DFT results

Q: What does r²SCAN give for CuIrCoSi [F-43m]?
A: The unscreened plasma energy of free electrons is 4.94 eV, the lowest plasmon is 20.55 eV, the plasmonic quality −ε1/ε2 at 633 nm is 0.38, the sunlight absorbed by an opaque piece is 38 %, the daylight through a 10 nm film is 30 % and the mean interband ε2 from 800 to 2500 nm is 44.

Q: What does r²SCAN+U+rVV10 give for MoF4 [Fmmm]?
A: The hole density of states mass is 11 m_e, the effective density of valence states at 300 K is 8.8e+20 per cm³ and the distance to the next valence band of its spin is 0.92 eV.

Q: What does r²SCAN give for La2Pd2Al [Immm]?
A: The elastic constant (C44) is 18.6 GPa, the elastic constant (C55) is 25.1 GPa and the elastic constant (C66) is 28.3 GPa.

Task: estimate the r²SCAN+rVV10 shifted to the HSE06 gap result for C2H12N6O8S2Zn [I-42d].
Answer: refractive index at 589 nm (across c) 1.57 and refractive index at 589 nm (along c) 1.56